hcp lithium (0001) (space group No. 194) (10.2 Å thick layer) was studied in LDA, where its density of states N(E) averaged over approximately EF ± 0.2 eV equals 0.529 states/eV per atom.
Within PBEsol, the point defect V_{W}^{0} (next to 5 Mo and 3 W) in W3Mo5 (space group No. 12) (supercell size: 32 atoms) is found to have a density of states N(E) averaged over approximately EF ± 0.4 eV of 0.585 states/eV per atom.
The (010) surface of Hg2ZnSSe2 (space group Cm) (6.3 Å film) was studied in PBE, where its electron affinity (EA) equals 4.53 eV.
Within revPBE, FeB-type zirconium monosilicide (biaxially strained by -1.6% in the (001) plane) is found to have a density of states N(E) averaged over approximately EF ± 0.4 eV of 0.300 states/eV per atom.
ilmenite-type sodium niobate (10-11) (8.9 Å thick layer) was studied in PBEsol, where its electron affinity (EA) equals 2.63 eV.
Within PBEsol, the point defect Ga_{Li} in LiSb (space group No. 123) (substituted fraction x = 1/16) is found to have a ΔE_sub of 1.39 eV.
A two-dimensional (2D) nanosheet of manganese phosphorus trisulfide (MnPS3) (space group No. 12) (1 layer thick) was studied in LDA (remark: not the ground state; doubtful: it includes the strain energy of another functional's geometry), where its ΔEf equals -0.30 eV per atom.
Within PBEsol, RbLuOS (11-20) (space group No. 160) (3.7 Å thick layer) (remark: doubtful: it includes the strain energy of another functional's geometry) is found to have a surface energy γ of 0.40 J m⁻².
Within HSE06@PBE, Mg2SSe (11-20) (space group No. 160) (4.1 Å thick layer) is found to have an ionization potential of 7.17 eV.
CsMn2P2 (space group No. 139) was studied in LDA (remark: doubtful: it includes the strain energy of another functional's geometry), where its ΔEf equals -0.47 eV per atom.
Within r²SCAN+rVV10, D03-ordered Fe3Co (110) (6.0 Å thick layer) is found to have a net magnetization of 2.60 μ_B/atom.
Within LDA, the point defect Cu_{Al}^{0} (8-fold site) in IrCu2Al3 (space group No. 65) (supercell size: 24 atoms) is found to have a density of states N(E) averaged over approximately EF ± 0.4 eV of 0.245 states/eV per atom.
Within PBE+D3(BJ), AuInSn (0001) (space group No. 166) (15.3 Å thick layer) is found to have a theoretical Eg of 0.00 eV.
The (11-20) surface of Co2PBr (space group P-6m2) (8.1 Å film) was studied in PBEsol (remark: doubtful: it includes the strain energy of another functional's geometry), where its surface energy γ equals 1.14 J m⁻².
The point defect V_{Mo}^{0} in MoAl5 (space group No. 182) (48-atom supercell, Mo-rich conditions) was studied in PBEsol (remark: doubtful), where its E_f equals 3.10 eV.
Within SCAN, NaCl-type tin selenide (110) (6.3 Å thick layer) (remark: doubtful: it includes the strain energy of another functional's geometry) is found to have a surface energy γ of 0.50 J m⁻².